DFT results

Compound & System & Method & Remark & Se(center)–H(ligand) distance [Å] & Distance between the selenium and nitrogen atoms [Å] & H–Se–N angle [°] \\
\hline
gaseous SeH(NiPr2)⁺ & doublet, cation of: (diisopropylamido)hydridoselenium & ωB97X-D3(BJ) & the ion is at best metastable & 1.468 & 1.780 & 95 \\